* Sr₂Pd₃Bi₅ (Cmc2₁, orthorhombic): r2SCAN meta-GGA room-temperature resistivity 178.8 uOhm cm
* Mg₂Ga (P6̄2c, hexagonal): DFT (PBEsol) room-temperature resistivity 29.4 uOhm cm
* HoPtSn (P6̄2m, hexagonal): r2SCAN meta-GGA room-temperature resistivity 30.8 uOhm cm
* V₂Ru₂Ge (I4/mmm, tetragonal): r2SCAN meta-GGA room-temperature resistivity 34.0 uOhm cm